First-principles data

L11 PdAg was studied in r²SCAN, where its density equals 11.09 g/cm³, its energy above competing phases equals -15 meV/atom and its states at Fermi level equals 0.48 per eV per atom.